Calculated properties

compound	system	theory	remark	result
bare (001) surface of monoclinic HfO2	surface Hf atom (bonded to 5 O; 0.9 Å below the surface's top heavy atom; one of 4 alike)	HSE06 ΔSCF on r²SCAN+rVV10 geometries	its lab check passed, but had no case like this; the surface is metastable, as it has a lower form; its calibration, in a metal, may not carry over; less sure for a transition metal in a compound	vacuum-referenced Hf 4f7/2 core-level binding energy calibrated against one experimental peak 22.15 eV
(101) face of alpha-cristobalite SiO2 with 2.4 O-bound trimethylsilyl groups and 2.4 OH groups per square nanometre	Hf atom (bonded to 4 Cl, and to O of the surface) of intact adsorbed HfCl4, surface concentration Γ = 0.61 nm⁻²	r²SCAN ΔSCF on r²SCAN+rVV10 geometries	its lab check passed, but had no case like this; one of several forms of this termination; its calibration, in a metal, may not carry over; less sure for a transition metal in a compound	E_B(Hf 4f7/2) (adsorbate-free surface E_vac = 0, calibrated to one experimental line) 22.75 eV
(0001)-oriented β-Si3N4 with surface concentrations of 6.0 × 10¹⁴ NH2/cm² and 6.0 × 10¹⁴ NH/cm²	Hf atom (in C6H23HfN6Ti; bonded to 3 N, and to 4 N of the surface) of the adsorbed product of the step Hf-N-H* + Ti(NMe2)4 → Hf-N-Ti(NMe2)3* + HNMe2 (earlier: HfCl4 binds at N-H and loses Cl as HCl, then NH3 replaces the grafted group's Cl with NH2, releasing HCl (three times)), surface concentration Γ = 0.67 nm⁻²	r²SCAN ΔSCF on r²SCAN+rVV10 geometries	its lab check passed, but had no case like this; its calibration, in a metal, may not carry over; the product may have lower forms; less sure for a transition metal in a compound	E_B(Hf 4f7/2) (adsorbate-free surface E_vac = 0, calibrated to one experimental line) 19.09 eV